HSEsol run on LaAg₄Al₂, (100)-cut slab, around 10 Å in thickness, indices relative to the ordered structure's axes, outermost Ag exchanged for Au finished: E_vac − EF = 4.19 eV
r2SCAN+rVV10 run on NaAgIn₂Te₄ (I4̄2m), (100) surface, 12.8 Å thick layer finished: γ_surf = 0.62 J/m^2
WC run on Cs₂NiCl₅ (I4mm), neutral Cl monovacancy (site 1 of 2), 32-atom cell, chemical potentials of the pure elements (remark: doubtful: it includes the strain energy of another functional's geometry) finished: E_f = 1.07 eV
HSE06 hybrid DFT run on Ba₂AuTe₂F₂ (P4̄m2), neutral F monovacancy (site 2 of 2), 28-atom cell, chemical potentials of the pure elements (remark: doubtful: it includes the strain energy of another functional's geometry) finished: E_f = 4.51 eV
r2SCAN meta-GGA run on TiCo₃Al₂ (P4/mmm) finished: average volume per atom = 12.0 Å³/atom
GGA-PBEsol run on NaO (Cmce), neutral Na monovacancy, 32-atom simulation cell finished: calculated largest Eg near the Fermi energy = 2.463 eV, calculated E_LUMO − E_HOMO = 0.000 eV
GGA-PBEsol run on CrTiHfN₃ (P3m1), (112̄0) surface, 9.2 Å thick layer (remark: not the ground state) finished: average nearest-neighbor distance = 2.026 Å, film thickness t from the outermost nuclear positions = 7.748 Å, smallest interatomic separation = 1.910 Å
GGA-PBEsol run on MgCd₃Se₄ (P4̄3m) finished: electron effective mass m* = 0.09 m0
PBEsol+DMFT run on Ba₃PdPt₂Mn₃Ga₃ (Cm) finished: largest long-lived d-shell local moment in the paramagnetic state = 3.616 μ_B, largest instantaneous d-electron local moment = 3.728 μ_B
GGA-PBEsol run on Rh₄Ag₅ (I4/mmm) (remark: doubtful: two programs disagree under PBEsol) finished: k (589 nm) = 4.534, index of refraction n for 193 nm light = 0.921
HSE06 hybrid DFT run on LaCu2SnSb (P4/nmm), (110) surface, 4.4 Å film (remark: doubtful: it includes the strain energy of another functional's geometry) finished: γ_surf = 0.88 J/m^2
r2SCAN+D4 run on InClBr₂ (P1), Te replacing Cl (site 2 of 2), substitution level 1/8 finished: calculated largest Eg near the Fermi energy = 1.405 eV, calculated E_LUMO − E_HOMO = 1.081 eV
GGA-PBEsol run on Cs₂AgAs (Cmcm), neutral Ag monovacancy, 32-atom cell, chemical potentials of the pure elements finished: E_f = 1.30 eV
AM05 run on 2H delafossite AgAlO₂, (101̄0) surface, 10.0 Å thick layer finished: ionisation energy = 5.26 eV
GGA-PBEsol run on Ga₈N₃P₃Sb₂ (Pm), neutral Ga monovacancy (site 2 of 8), 32-atom simulation cell finished: largest host-atom relaxation distance = 1.019 Å
DFT-LDA run on RuZn2Si (P63/mmc) (remark: doubtful) finished: density of states N(E) averaged over approximately EF ± 0.2 eV = 0.396 states/eV per atom
r2SCAN meta-GGA run on BaSrPt₂Ga₂ (P3̄m1), (112̄0) surface, 4.4 Å thick layer (remark: doubtful) finished: density of states N(E) averaged over approximately EF ± 0.2 eV = 0.400 states/eV per atom
HSE06 hybrid DFT run on wurtzite-stannite Ag₂HgSnS₄, Bi replacing Sn, substitution level 1/4 finished: calculated largest Eg near the Fermi energy = 0.512 eV, calculated E_LUMO − E_HOMO = 0.356 eV, net magnetic moment of the simulation cell (spin only) = 1 μ_B, maximum spin magnetic moment on a single atom = 0.190 μ_B; vs measured: undoped Ag2HgSnS4 (wurtzite-stannite, Pmn21): band gap 1.32 eV
PET-OMAD-S (machine-learned potential) run on Pd₂CuIn₄ (R3̄m), neutral Cu-on-Pd antisite defect, 28-atom cell, chemical potentials of the pure elements finished: E_f = 0.97 eV
r2SCAN meta-GGA run on Lu₃Te₂SeH₃ (R32) finished: D_calc = 9.086 g/cc, average nearest-neighbor distance = 2.450 Å, length of lattice vector a = 6.702 Å, length of lattice vector c = 12.15 Å, mean nearest-neighbour (NN) distance of tellurium for a coordination number of 12 = 3.021 Å, mean nearest-neighbour (NN) distance of selenium for a coordination number of 12 = 3.005 Å
r2SCAN meta-GGA run on RbKAuP (P21/m), Zn substituting for Au, 1 in 8 finished: length of lattice vector a = 6.141 Å, length of lattice vector b = 6.124 Å, length of lattice vector c = 6.496 Å, average nearest-neighbor distance at the 2-coordinate dopant site = 2.280 Å, change in average atomic volume = -1.362 %
optPBE-vdW run on MgSnPAs (Cc), (010) surface, 8.5 Å thick layer finished: E_vac − E_CBM = 4.44 eV
r2SCAN meta-GGA run on Y₆RuSb₂ (P6̄2m), neutral Y monovacancy (12-fold site), 27-atom simulation cell finished: mean radial displacement of the defect's first coordination shell (positive outward) = -0.056 Å, largest host-atom relaxation distance = 0.421 Å
r2SCAN meta-GGA run on HfIr₂In (I4/mmm), neutral In-on-Hf antisite defect, 32-atom simulation cell finished: mean radial displacement of the defect's first coordination shell (positive outward) = 0.007 Å, largest host-atom relaxation distance = 0.015 Å
TPSS run on Ca₂NBr (R3̄m), neutral Ca monovacancy, 28-atom cell, chemical potentials of the pure elements (remark: doubtful: it includes the strain energy of another functional's geometry) finished: E_f = 4.82 eV
r2SCAN+D3(BJ) run on Hf₄ZrSe₈Te₂ (Cm), free-standing 2D crystal, 1L finished: average nearest-neighbor distance = 2.694 Å, thickness d from the bottommost to the topmost atom = 3.693 Å, length of lattice vector a = 3.808 Å, length of lattice vector b = 32.98 Å
PET-OMat-S (machine-learned potential) run on Mn₃Ga₂Al (Cmmm) finished: compression modulus = 115 GPa
r2SCAN+SOC run on Ir₂Si (Pnma), Sb replacing Ir (site 1 of 2), substitution level 1/16 (remark: doubtful: it includes the strain energy of another functional's geometry) finished: substitution energy E_sub = 2.65 eV
DFT-LDA run on Cu₂HgSiSSe₃ (Cm), (010) surface, 4.0 Å thick layer finished: calculated Eg = 1.19 eV
r2SCAN meta-GGA run on Hg2SeTe (I-42m) finished: formation energy = -0.21 eV atom⁻¹
r2SCAN meta-GGA run on HfZrW2C4 (C2/m), (010) surface, 7.9 Å film finished: E_vac − EF = 3.64 eV
r2SCAN meta-GGA run on Rh, (001) surface, 9.4 Å thick layer finished: average nearest-neighbor distance = 2.640 Å, film thickness t from the outermost nuclear positions = 7.458 Å, smallest interatomic separation = 2.628 Å